Calculated properties

Q: What does scalar-relativistic MP2 give for a pair of neutral Li and Na atoms in vacuum (CM-frame energies, classical scattering off the repulsive wall of the lowest electronic state found) (remark: not checked against measurements)?
A: The diffusion cross section at 100 eV is 1.24 Å², the diffusion cross section at 300 eV is 0.537 Å², the diffusion cross section at 1000 eV is 0.167 Å² and the diffusion cross section at 3000 eV is 0.0506 Å².

Task: estimate the scalar-relativistic LDA result for an isolated pair of neutral H and Cl atoms (lowest electronic state found, classical scattering by the repulsive part of the potential, by centre-of-mass energy) (remark: not checked against measurements).
Answer: diffusion cross section at 100 eV 0.727 Å², diffusion cross section at 300 eV 0.297 Å², diffusion cross section at 1000 eV 0.0833 Å² and diffusion cross section at 3000 eV 0.0216 Å²

Q: What does scalar-relativistic PBE0 give for an isolated pair of neutral Cr and Xe atoms (lowest electronic state found, classical scattering by the repulsive part of the potential, by centre-of-mass energy) (remark: not checked against measurements)?
A: The diffusion cross section at 100 eV is 4.77 Å², the diffusion cross section at 300 eV is 2.90 Å², the diffusion cross section at 1000 eV is 1.50 Å² and the diffusion cross section at 3000 eV is 0.782 Å².

Task: estimate the scalar-relativistic r2SCAN result for a pair of neutral Cd and Hf atoms in vacuum (CM-frame energies, classical scattering off the repulsive wall of the lowest electronic state found) (remark: not checked against measurements).
Answer: diffusion cross section at 100 eV 5.26 Å², diffusion cross section at 300 eV 3.39 Å², diffusion cross section at 1000 eV 1.98 Å² and diffusion cross section at 3000 eV 1.12 Å²

Task: estimate the scalar-relativistic PBE0 result for a pair of neutral N and Ir atoms in vacuum (CM-frame energies, classical scattering off the repulsive wall of the lowest electronic state found) (remark: not checked against measurements).
Answer: diffusion cross section at 100 eV 2.61 Å², diffusion cross section at 300 eV 1.67 Å², diffusion cross section at 1000 eV 0.882 Å² and diffusion cross section at 3000 eV 0.422 Å²

Task: estimate the scalar-relativistic ωB97M-V result for a pair of neutral Zr and Rh atoms in vacuum (CM-frame energies, classical scattering off the repulsive wall of the lowest electronic state found) (remark: not checked against measurements).
Answer: diffusion cross section at 100 eV 4.42 Å², diffusion cross section at 300 eV 2.98 Å², diffusion cross section at 1000 eV 1.75 Å² and diffusion cross section at 3000 eV 0.928 Å²

Q: What does scalar-relativistic MP2 give for a pair of neutral Ar and K atoms in vacuum (CM-frame energies, classical scattering off the repulsive wall of the lowest electronic state found) (remark: not checked against measurements)?
A: The diffusion cross section at 100 eV is 3.82 Å², the diffusion cross section at 300 eV is 2.08 Å², the diffusion cross section at 1000 eV is 0.918 Å² and the diffusion cross section at 3000 eV is 0.395 Å².

Q: What does scalar-relativistic PBE0 give for a pair of neutral P and S atoms in vacuum (CM-frame energies, classical scattering off the repulsive wall of the lowest electronic state found) (remark: not checked against measurements)?
A: The diffusion cross section at 100 eV is 3.12 Å², the diffusion cross section at 300 eV is 1.68 Å², the diffusion cross section at 1000 eV is 0.749 Å² and the diffusion cross section at 3000 eV is 0.312 Å².